Calculations on K3NaVBr6 in R-3m with HSE06 yield a theoretical direct band gap of 3.85 eV.

Calculations on monoclinic K$_2$AgU$_2$Se$_6$ in C2/m with r2SCAN+rVV10 yield a mean K Bader volume of 22.0 Å^3, a mean Ag Bader volume of 21.2 Å^3, a mean U Bader volume of 20.1 Å^3 and a mean Se Bader volume of 37.0 Å^3.

Calculations on tetragonal NdMgSi$_2$ in I4$_1$/amd with r²SCAN yield a V$_{zz}$(Mg) of 0.39 ×10²¹ V/m², an electric field gradient asymmetry η at the magnesium nucleus of 0.38, a magnitude of the Mg quadrupole coupling constant of 1.89 MHz and a position of the highest-frequency peak in the magnesium NQR spectrum of 0.551 MHz.

Calculations on tetragonal Ba$_2$Au$_2$In in P4/mbm with r²SCAN yield a DOS at E$_F$ with SOC of 0.66 per eV per atom.

Calculations on HfNbSb in Pmmn with r²SCAN yield a formation enthalpy of -0.5 eV atom⁻¹.

With r²SCAN, we obtain for Ti2RuPt in P4/mmm a real part of the relative permittivity at 633 nm of 5.0 and an ε″(633 nm) of 22.

Calculations on monoclinic Y$_4$Ni$_4$Al in C2/m with r²SCAN yield a V$_{zz}$(Al) of 2.13 ×10²¹ V/m², an electric field gradient asymmetry η at the aluminum nucleus of 0.60, a magnitude of the Al quadrupole coupling constant of 7.56 MHz and a position of the highest-frequency peak in the aluminum NQR spectrum of 2.14 MHz.

With r2SCAN+U, we obtain for tetragonal Sr$_2$CoMnO$_6$ in I4/mmm an imaginary part of the interband dielectric function at 0.5 eV of 11, an imaginary part of the interband dielectric function at 0.75 eV of 3.7, an imaginary part of the interband dielectric function at 1 eV of 3.1, an imaginary part of the interband dielectric function at 1.25 eV of 2.2, an imaginary part of the interband dielectric function at 1.5 eV of 2.6 and an imaginary part of the interband dielectric function at 2 eV of 6.3.

With HSE06, we obtain for cubic LiHfIrSi in F-43m a theoretical direct band gap of 3.04 eV, a theoretical band gap with SOC of 2.43 eV and a theoretical SOC-corrected minimum direct gap of 2.84 eV.

With r²SCAN, we obtain for orthorhombic Na$_2$ZnGe in Cmcm a Zn 3d partial density of states at the Fermi level per eV per Zn atom of 0.001, a Ge 4s partial density of states at the Fermi level per eV per Ge atom of 0.003 and a Ge 4p partial density of states at the Fermi level per eV per Ge atom of 0.10.

With r²SCAN, we obtain for LiBa2PtO6 in Fm-3m a magnitude of the Pt spin magnetic moment with spin-orbit coupling of 0.72 Bohr magnetons and a magnitude of the O spin magnetic moment with spin-orbit coupling of 0.22 Bohr magnetons.

Calculations on cubic Li$_2$MgSi in P-43m with r²SCAN yield a V$_{zz}$(Si) of -0.131 ×10²¹ V/m² and an electric field gradient asymmetry η at the silicon nucleus of 0.00.

Calculations on YRh5Sn2 in Immm with r²SCAN yield a DOS at E$_F$ with SOC of 0.86 per eV per atom.

With r²SCAN, we obtain for monoclinic YZrF$_7$ in P2$_1$ a theoretical energy band gap of 6.9 eV.

With r²SCAN, we obtain for Ti3CoTe in P21/m a ⟨q$_{Bader}$⟩(Ti) of 1.05 e, a ⟨q$_{Bader}$⟩(Co) of -1.57 e and a ⟨q$_{Bader}$⟩(Te) of -1.60 e.

Calculations on monoclinic ordered Rb$_{1.5}$Na$_{0.5}$PuSe$_3$ in C2/m with r2SCAN+rVV10 yield an electron effective mass m$_n$* (density of states) of 13 m0, an effective density of states in the conduction band at 300 K of 1.2e+21 cm⁻³, an E(next same-spin CB) − E(lowest CB) of 0.04 eV, an effective mass (holes) of 7.0 m0, a density of states effective mass of holes of 5.6 m0 and an effective DOS N$_v$ (T = 300 K) of 3.3e+20 cm⁻³.